Computed values

Crystal & Symmetry & System & Theory & Remark & Result & experiment \\
\hline
Cs2S3 (dicesium trisulfide) & Cmc21 & - & HSE06+D3 & - & calculated E_g 2.5 eV & - \\
1T-TiSe2 & P-3m1 & - & optB86b-vdW & - & ρ 5.30 g/cm^3; energy relative to the most stable decomposition products -32 meV/atom; N(E_F) 0.32 per eV per atom & density 5.26 g/cm³ (hexagonal) \\
PRbSe3 & P3121 & - & r2SCAN+rVV10 & - & calculated E_g (direct) 1.35 eV & - \\
Pd2Te & Cmc21 & - & Meep, on r2SCAN & - & polarization extinction ratio (PER) of the wire grid at 365 nm 23.9 dB; 365 nm transmittance as a wire-grid polarizer 65 % & - \\
chalcopyrite silver thiogallate & I-42d & bands: hse06, direction: fastest, kelvin: 300, field: 100, length: 50 & ensemble Monte Carlo (on r2SCAN's valleys corrected by HSE06) & - & maximum of the electron velocity–field curve 1.93 10⁷ cm/s; electric field to reach 90% of the maximum electron drift velocity 40 kV/cm; average electron velocity over the first 50 nm at 100 kV/cm 2.57 10⁷ cm/s; electron drift mobility in the field direction from Monte Carlo simulation 640 cm²/(V s) & - \\
As2Co2K & I4/mmm & - & r2SCAN+rVV10 & - & mean atomic volume 19 Å³ per atom & - \\
PbGeTe2 & Pm & - & hybrid DFT (HSE06) & - & calculated E_g 0.9 eV & - \\
AuO2Pb & P-1 & - & vdW-DF3-opt2 & - & magnetic moment 0.0 Bohr magnetons per atom & - \\
Ga3La2Pt4 & Cmce & - & DFT (r2SCAN) & - & electrical resistivity at 300 K 140 μΩ-cm & - \\
La3SbN2 & P21/m & - & hybrid DFT (HSE06) & - & calculated E_g 1.4 eV & - \\
BRh6Sn4(0001) surface & P63/mmc & - & DFT (r2SCAN) & - & surface energy per unit area 1.5 J m-2 & - \\
Al2CaN4Si & I-42m & - & DFT (r2SCAN) & - & calculated E_g 3.8 eV & - \\
Mo3Ta & Pm-3n & - & r2SCAN, from the Fermi surface & - & average plasma frequency 3.92 eV & - \\
Ca3Ge3Ni(20-1) surface & C2/m & spin polarization neglected & DFT (r2SCAN) & - & surface energy per unit area 0.6 J m-2 & - \\
Ge2Nd3Ni2 & Pbcm & - & DFT (r2SCAN) & 4f moments left out; the magnetic order is undecided & max. atomic moment 0.10 μ_B; μ_0M 0.06 T; Fermi-level spin polarization magnitude 19 % & - \\
Mg2S3Zn & Cc & - & hybrid DFT (HSE06) & - & κ_L along a at 300 K (HSE06, BTE) 13.42 W/(m K); κ_ph,b (300 K, HSE06 BTE) 11.60 W/(m K); component of the lattice thermal conductivity tensor along c at 300 K (DFT-HSE06, BTE) 13.69 W/(m K); Λ_50 at 300 K (phonon BTE, HSE06) 111.8 nm; orientation-averaged phonon thermal conductivity at 300 K excluding phonon-isotope scattering (BTE with the HSE06 hybrid functional) 13.27 W/(m K); 4-phonon scattering normalised by total scattering for heat-transporting modes at 300 K (phonon Boltzmann equation, HSE06 hybrid DFT) 8.0 % & - \\
Pb2Bi2Te4S & P-3m1 & - & strained cells' stresses (r2SCAN+rVV10) & - & input longitudinal modulus for the AMSET calculation 63 GPa & - \\
Mg2Ni2Sn & Immm & - & r2SCAN+rVV10 & - & unscreened plasma frequency along a 6.63 eV; plasma frequency for light polarized along b 4.00 eV; plasma energy along the c direction 4.33 eV; free-carrier plasma frequency along the direction where it is highest 6.63 eV & - \\
Cd3Mg2S4Te & Cmc21 & - & DFT (r2SCAN) & - & magnetic moment 0.0 Bohr magnetons per atom & - \\
MAX-phase CGaTi2 & - & - & DFT (r2SCAN) & - & spin polarization of the current (negative for minority spin) 0.00 %; smallest principal plasma frequency 1.96 eV; free-carrier plasma frequency along the direction where it is highest 4.55 eV; bulk resistivity times mean free path, ρ_0λ 16.8 10⁻¹⁶ Ω m²; ρλ figure of merit along the optimum axis 12.6 10⁻¹⁶ Ω m²; (ρλ)_max (worst axis) 52.2 10⁻¹⁶ Ω m² & - \\
ThTa2O7 & C2/m & gap: G0W0, wavelength: 589, thickness: 500 & DFT (r2SCAN) & - & calculated E_P at the smallest direct gap 0.02 eV & - \\
N5Zr4(001) surface & I4/m & - & DFT (r2SCAN) & - & surface energy per unit area 1.3 J m-2 & - \\
In2S3 & R-3c & - & phonons at Γ and the response to a field (r2SCAN) & - & ε_static as supplied to AMSET 18.8; effective PO phonon energy ħω_PO 35 meV & - \\
Ba2N2Ni3 & Aea2 & - & DFT-PBEsol & - & calculated E_g 0.0 eV & - \\
BaBi2Pd4(110) surface & I4/mcm & - & DFT (r2SCAN) & - & surface energy per unit area 0.8 J m-2 & - \\
Cu5Sn(11-2) surface & C2/m & - & DFT (r2SCAN) & - & surface energy per unit area 1.1 J m-2 & - \\
AgBe2GaTe4 & I-42m & - & Boltzmann equation in r2SCAN+rVV10 & - & relative coherence contribution to the lattice thermal conductivity at 300 K (BTE, r2SCAN) 0.89 %; ratio of largest to smallest principal lattice thermal conductivity at 300 K from the phonon Boltzmann equation at the r²SCAN level 1.26; r2SCAN BTE phonon thermal conductivity κ_ph in the direction of poorest heat conduction at 300 K 6.02 W/(m K); average phonon linewidth-to-frequency ratio at 300 K from the Boltzmann transport equation with r2SCAN 0.87 %; directionally averaged lattice thermal conductivity κ_L at 300 K from the r2SCAN phonon BTE 7.07 W/(m K) & - \\
AsGePZn & I212121 & - & r2SCANh & - & static dielectric constant κ 12 & - \\
MnNa2S4Sn & C2 & - & r2SCAN+rVV10 & - & mean atomic volume 23 Å³ per atom & - \\
AcBi2Pd2 & P21/m & - & the Boltzmann equation for a metal (r2SCAN, scaled by Ziman's formula, with PBEsol's spin-orbit correction) & - & r2SCAN Ziman electron-phonon resistivity at 77 K, SOC-corrected where applicable 17.26 μΩ-cm & - \\
Cu (copper) & - & - & r2SCAN+rVV10 & - & ρ 9.34 g/cm^3; energy relative to the most stable decomposition products 0 meV/atom; cohesive energy (E_coh) 4.13 eV atom⁻¹; N(E_F) 0.28 per eV per atom & density 8.92 g/cm³ (annealed), cohesive energy 337.4 kJ/mol (fcc, heat of sublimation) \\
BaCu2GeS4(10-14) surface & P3121 & - & DFT (r2SCAN) & - & surface energy per unit area 0.6 J m-2 & - \\